Calculations on an isolated pair of neutral Re and Ir atoms (lowest electronic state found, relative to the separate atoms) with scalar-relativistic LDA (remark: not checked against measurements; lacks spin-orbit coupling, which matters here) yield an interaction energy (1.1 Å apart) of 172.6 eV, an interaction energy (1.2 Å apart) of 102.5 eV, an interaction energy (1.3 Å apart) of 59.35 eV, an interaction energy (1.4 Å apart) of 32.63 eV, an interaction energy (1.5 Å apart) of 16.24 eV and an interaction energy (1.6 Å apart) of 6.269 eV.
Calculations on an isolated pair of neutral Re and Tl atoms (lowest electronic state found, relative to the separate atoms) with scalar-relativistic PBE0 (remark: not checked against measurements) yield an interaction energy (1 Å apart) of 345.0 eV and an interaction energy (1.1 Å apart) of 219.8 eV.
Calculations on a free pair of neutral osmium and iridium atoms (state: lowest found, energy reference: free atoms) with scalar-relativistic MP2 (remark: not checked against measurements) yield an interaction energy (0.45 Å apart) of 7681.6 eV, an interaction energy (0.5 Å apart) of 5381.4 eV and an interaction energy (1 Å apart) of 300.5 eV.
Calculations on a free pair of neutral lanthanum and rhenium atoms (state: lowest found, energy reference: free atoms) with scalar-relativistic MP2 (remark: not checked against measurements; lacks spin-orbit coupling, which matters here; far from CCSD(T), as second order isn't enough) yield an interaction energy (1.5 Å apart) of 23.88 eV, an interaction energy (1.6 Å apart) of 11.95 eV, an interaction energy (1.8 Å apart) of -0.013 eV and an interaction energy (2 Å apart) of -3.474 eV.
With scalar-relativistic PBE0, we obtain for a free pair of neutral tantalum and mercury atoms (state: lowest found, energy reference: free atoms) (remark: not checked against measurements) an interaction energy (1 Å apart) of 320.3 eV and an interaction energy (1.1 Å apart) of 201.6 eV.
With scalar-relativistic r²SCAN, we obtain for a free pair of neutral lutetium and tantalum atoms (state: lowest found, energy reference: free atoms) (remark: not checked against measurements) an interaction energy (0.4 Å apart) of 9855.8 eV, an interaction energy (0.45 Å apart) of 6843.2 eV, an interaction energy (0.5 Å apart) of 4835.1 eV, an interaction energy (0.6 Å apart) of 2474.5 eV, an interaction energy (0.7 Å apart) of 1319.7 eV and an interaction energy (0.8 Å apart) of 742.7 eV.
With scalar-relativistic LDA, we obtain for a free pair of neutral hafnium and mercury atoms (state: lowest found, energy reference: free atoms) (remark: not checked against measurements; lacks spin-orbit coupling, which matters here) an interaction energy (1.1 Å apart) of 195.1 eV, an interaction energy (1.2 Å apart) of 124.8 eV, an interaction energy (1.3 Å apart) of 80.93 eV, an interaction energy (1.4 Å apart) of 53.05 eV, an interaction energy (1.5 Å apart) of 35.04 eV and an interaction energy (1.6 Å apart) of 23.23 eV.